## 3C-silicon carbide (F-43m, #216), H–vacancy complex (H_i–Va_Si), 3C polytype, charge 0, spin 3/2, about C3v symmetry, nucleus: Si with 4 C at 1.85 to 1.89 Å, 1.85 Å from the atom with the most spin, mean of 6 alike
r²SCAN on HSE06 geometries results
remark: a state with opposed spins is lower; not HSE06's ground state
net spin within the atom's Voronoi cell: 0.006 electrons

## diamond cubic Si (Fd-3m), B on Si's site next to interstitial Si, charge 0, spin 1/2, about Cs symmetry, nucleus: Si with 4 Si at 2.33 to 2.36 Å, 3.25 Å from the atom with the most spin
DFT-HSE06 results
remark: this charge is never the stable one
net spin within the atom's Voronoi cell: 0.143 electrons
atomic s spin population ρ_s (PAW sphere): 0.009 electrons
PAW-sphere p spin population of the atom: 0.055 electrons
integrated d spin density inside the atomic PAW sphere: 0.001 electrons

## β-silicon nitride, Ti interstitial, charge 0, spin 1, about Ci symmetry, nucleus: Si with 4 N at 1.72 to 1.75 Å, 2.8 Å from the atom with the most spin, mean of 2 alike
DFT-HSE06 results
remark: this charge is never the stable one
net spin within the atom's Voronoi cell: 0.027 electrons
PAW-sphere p spin population of the atom: 0.004 electrons
integrated d spin density inside the atomic PAW sphere: 0.005 electrons

## sinoite (disilicon dinitride oxide), silicon–oxygen divacancy (Va_Si–Va_O), charge 0, spin 1, about C1 symmetry, nucleus: Si with 1 O at 1.64 Å and 3 N at 1.71 to 1.74 Å, 4.55 Å from the atom with the most spin
DD-PBE0 on HSE06 geometries results
remark: the ground state is unsure
net spin within the atom's Voronoi cell: 0.014 electrons

## alpha-quartz silica, N–C complex (N_O–C_Si), charge 0, spin 1/2, about C1 symmetry, nucleus: Si with 4 O at 1.61 to 1.64 Å, 3.62 Å from the atom with the most spin
DD-PBE0 on HSE06 geometries results
net spin within the atom's Voronoi cell: 0.002 electrons

## monoclinic hafnium oxide (P2_1/c, #14), Hf-site Au, charge +2, spin 1/2, about C1 symmetry, nucleus: Au with 6 O at 1.96 to 2.07 Å, part of the defect, 2.86 Å from the atom with the most spin
PBEsol on HSE06 geometries results
net spin within the atom's Voronoi cell: -0.003 electrons

## zinc-blende GaP (F-43m), vacancy of Ga, charge 0, spin 3/2, about Td symmetry, nucleus: P with 3 Ga at 2.36 Å, with the most spin, mean of 4 alike
DFT-HSE06 results
net spin within the atom's Voronoi cell: 0.533 electrons
atomic s spin population ρ_s (PAW sphere): 0.028 electrons
PAW-sphere p spin population of the atom: 0.282 electrons

## zinc-blende Si0.5Ge0.5 (F-43m, #216), F interstitial, an ordered alloy, charge 0, spin 1/2, about Cs symmetry, nucleus: Si with 4 Ge at 2.38 to 2.40 Å, 5.51 Å from the atom with the most spin, mean of 2 alike
r²SCAN on HSE06 geometries results
remark: this charge is never the stable one
net spin within the atom's Voronoi cell: 0.025 electrons

## cubic indium oxide, oxygen–indium divacancy (Va_O–Va_In), charge 0, spin 1/2, on the In site with 6 O at a mean 2.19 Å, about C1 symmetry, nucleus: In with 6 O at 2.13 to 2.25 Å, 2.25 Å from the atom with the most spin
DFT-HSE06 results
remark: this charge is never the stable one
net spin within the atom's Voronoi cell: -0.006 electrons
atomic s spin population ρ_s (PAW sphere): -0.003 electrons
PAW-sphere p spin population of the atom: -0.005 electrons
integrated d spin density inside the atomic PAW sphere: -0.001 electrons

## hexagonal lanthanum oxide, H–vacancy complex (H_i–Va_O), charge -2, spin 3/2, on the O site with 4 La at a mean 2.39 Å, about C3v symmetry, nucleus: La with 1 H at 2.33 Å and 6 O at 2.37 to 2.90 Å, 3.78 Å from the atom with the most spin, mean of 3 alike
r²SCAN on HSE06 geometries results
remark: the ground state is unsure
net spin within the atom's Voronoi cell: 0.320 electrons

## rutile titanium dioxide (P4_2/mnm, #136), H–H complex (H_i–H_i), charge +1, spin 1/2, about C1 symmetry, nucleus: Ti with 6 O at 1.87 to 2.03 Å, 2.87 Å from the atom with the most spin
r²SCAN on HSE06 geometries results
remark: this charge is never the stable one
net spin within the atom's Voronoi cell: 0.108 electrons

## ordered Hf0.5Zr0.5O2 (Pc, #7), Hf-site Fe, polar orthorhombic phase, Hf and Zr in alternate (001) planes, charge 0, spin 3, about C1 symmetry, nucleus: Zr with 7 O at 2.02 to 2.29 Å, 3.69 Å from the atom with the most spin
r²SCAN on HSE06 geometries results
remark: a lower, rearranged state exists
net spin within the atom's Voronoi cell: 0.009 electrons